Calculated properties

With r2SCAN0, we obtain for SnSi3 (space group Fmm2) (+0.5% biaxial strain in the (001) plane) a theoretical lowest direct bandgap of 1.561 eV. With GW (G0W0@PBE), we obtain for BeCdSSe (space group P3m1) a theoretical lowest direct bandgap of 2.060 eV. Measurements on LaAlO3 (perovskite, R-3c) at ambient pressure find a band gap of 5.6 eV. Calculations on rhombohedral LaAlO3 (space group R-3c) (at 3 GPa) with DFT-PBEsol yield a theoretical lowest direct bandgap of 3.942 eV. With GW (G0W0@PBE), we obtain for antifluorite sodium selenide (space group Fm-3m) (-1.5% uniaxial strain along [001]) a theoretical lowest direct bandgap of 3.639 eV. Calculations on MgCdTe2 (space group P-4m2) with PBE0@PBE yield a theoretical lowest direct bandgap of 2.970 eV. Calculations on Zn3STe2 (space group I-4m2) with PBE0@PBE yield a theoretical lowest direct bandgap of 2.730 eV. With DFT (r2SCAN), we obtain for 2H-SiGe (-1.6% biaxial strain in the (0001) plane) a theoretical lowest direct bandgap of 1.083 eV. Calculations on calcium acetylide (space group I4/mmm) with DFT-PBEsol yield a theoretical lowest direct bandgap of 2.167 eV.